PBEsol run on cubic VCrRuGa in F4̄3m, no. 216, (110) surface plane, 6.3 Å film (remark: doubtful) finished: near-Fermi-level density of states (DOS, window half-width ≈ 0.2 eV) = 0.854 states/eV per atom, spin polarization near the Fermi level = 0.74 %, largest local magnetic moment (spin contribution) = 2.793 μB
r²SCAN run on Bi2SiO5 in Cmc21, H substituting for O (1-fold site), 1 in 20 finished: length of lattice vector a = 15.07 Å, b lattice parameter = 5.586 Å, lattice constant c = 5.390 Å, mean shortest interatomic distance from the doping site = 1.499 Å, relative change in mean atomic volume = 1.563 %
r²SCAN run on tetragonal La₂Ni₄InGa₃ in P4̄m2, no. 115, neutral Ga on the La site, 30-atom cell, from the pure elements finished: E_f = 3.12 eV
AM05 run on tetragonal Ni₈Cu in I4/mmm, no. 139 (remark: doubtful: it includes the strain energy of another functional's geometry) finished: enthalpy of formation = 0.03 eV/atom